Simulation summary

We ran HSE on interstitial chlorine near the interface of SiO₂ on Si₃N₄ (2.5 Å deep in the amorphous SiO₂ measured from interface #2, number of bonds: 1 to N for charge +1 e, 1 to Si for charge -1 e) (remark: one site in one model; shallow levels aren't counted; its depth differs with its charge) and found that its equilibrium charge state for EF = E_VBM of a-Si₃N₄ is 1 e and its equilibrium charge state at EF = EC in a-Si₃N₄ is -1 e. When Nb on Al's site in YAl3N4 (Cm) (an ordered alloy, on the 2a site with 4 N neighbours at a mean 1.95 Å, with the pure elements as reservoirs) is calculated with r2SCAN with HSE06 band edges (remark: not checked against measurements), the formation energy (EF = Eg/2) is 0.53 eV and the preferred defect charge q with the electron chemical potential at mid-gap is 2 e. We ran B3LYP-D4/C-PCM with 12 explicit outer waters on the aqueous [Sc(H₂PO₄)₂(H₂O)₄]⁺ ion (octahedral, singlet, ligand bound by 2 phosphoryl O, protonated at phosphoryl O ×4; ligand, in any protonation state: phosphate) and found that its mean Sc–O_phosphoryl distance is 2.031 Å, its d_avg(Sc–OH₂) is 2.165 Å, its total number of HBs donated to the outer solvating waters is 10 and its number of H-bonds accepted from outer-shell waters is 5. We ran ωB97X-D3(BJ) on the gas-phase protolysis Mo(CH2CHCH2)Cp(CO)2 + (CH3)3CNH2 → Mo((CH3)3CNH)Cp(CO)2 + CH3CHCH2 and found that its newly formed Mo–N bond distance in product 1 is 1.93 Å, its Mayer's bond order for the new molybdenum-nitrogen bond in the first-listed product is 1.02, its partial atomic charge (Hirshfeld) on Mo in product 1 is 0.40 e, its H–C internuclear separation for the new bond in the second-listed product is 1.10 Å and its H–C Mayer bond order in the second product (new bond) is 0.96. We ran HSE06 ΔSCF on a Ge atom (bonded to 1 F at 1.73 Å, 2 O at 1.75 Å and 1 Ge at 2.43 Å; bonded to the added F; 0.9 Å into the amorphous GeO2 from the interface) at a Ge dangling bond (backed by two O and one Ge) with added F (charge 0; 1.7 Å into the amorphous GeO2 from the interface) in a stack of GeO2 on Ge(001) (model 2) (remark: atoms' shifts narrowly missed their lab check; one small model of the interface; includes this model's interface dipole) and found that its Ge 2p binding energy minus its mean over interior atoms of the germanium without the defect is 1.29 eV. We ran r2SCAN+rVV10 on CoCp(CO)2 adsorbed on Si(111), with one CH3 on each top Si atom (intact molecule, surface coverage 0.87 nm^-2) and found that its substrate deformation energy E_def,sub is 0.00 eV, its energy cost of distorting the adsorbate from its free geometry to its adsorbed geometry is 0.00 eV, its interaction energy (E_int) of the distorted fragments, adsorbate and surface is -0.43 eV and its ΔEc,nl on adsorption (nonlocal dispersion term) is -0.30 eV. When one Cl2 molecule in OH-containing amorphous SiO₂ (OH/Si molar ratio 1/6, cell composition Si₃₆O₇₅H₆) (most stable location in one simulation box, center-to-nearest-atom distance in undisturbed glass: 3.11 Å, shortest contact: Cl···O 2.66 Å) is calculated with r2SCAN on r2SCAN+rVV10 geometries (remark: not checked against measurements; the glass is a bond-switching model), the dissolution energy (referenced to the free gas, negative if favorable) is -0.15 eV. We ran r2SCAN-D4//ωB97X-D3(BJ) on the gas-phase dissociative electron attachment e⁻ + YCl2(OSiMe3) → YCl2 + OSiMe3⁻ (remark: not checked against measurements) and found that its thermodynamic threshold energy at 0 K is 2.87 eV.